With MS-B86bl, we obtain for tetragonal LaRhAsF [P4/nmm] (remark: doubtful: it includes the strain energy of another functional's geometry) a formation energy per atom of -2.04 eV/atom. With PBEsol, we obtain for monoclinic ScBiO3(010) surface [P2_1/c] (11.1 Å film) an ionization potential (IP) of 5.71 eV. Calculations on La3Ti2N6 [I4/mmm] with r2SCAN+SOC yield a density of states within about 0.4 eV of the Fermi energy of 0.300 states/eV per atom. Calculations on the (100) surface of CoPtNi2 [I-4m2] (3.6 Å film) with HISS yield a calculated bandgap of 0.00 eV. Calculations on Td-tungsten(IV) telluride with r2SCAN+rVV10 yield a formation energy per atom of -0.11 eV/atom. When it is measured, the formation enthalpy is -38 kJ/mol (single crystal, 298.15 K, fluorine combustion calorimetry). With PET-MAD-S 1.6 (machine-learned potential), we obtain for cubic Ta3MoC4 [Pm-3m] a K_0 of 272 GPa. With r2SCAN, we obtain for Co replacing Ge (Co_Ge) in scheelite hafnium germanate (1 in 8) an a of 4.863 Å, a unit-cell parameter c of 10.51 Å, a doped-site bond distance d_avg, averaged over the 4 nearest neighbours of 1.811 Å and a change in average atomic volume of 0.258 %. Calculations on the (010) surface of Ru2PtCuAl2 [Cmmm] (12.6 Å film) with r2SCAN yield a surface energy σ of 2.50 J m⁻². Calculations on a (001) thin film of Ba3Pd3Cu (about 15 Å thick (on the ordered crystal's own axes)) with mBEEF yield a density of states within about 0.2 eV of the Fermi energy of 0.303 states/eV per atom. Calculations on trigonal InGeGaTe3 [P3m1] with PBEsol yield a formation energy per atom of -0.18 eV/atom. With HISS, we obtain for Nb replacing Ta (Nb_Ta) (15-fold site) in orthorhombic Ta4Cr3 [Cmmm] (1 in 16) a density of states within about 0.4 eV of the Fermi energy of 0.524 states/eV per atom. With PBEsol, we obtain for the (100) surface of Ti2NbZn [I4/mmm] (7.9 Å film) a vacuum work function of 4.18 eV.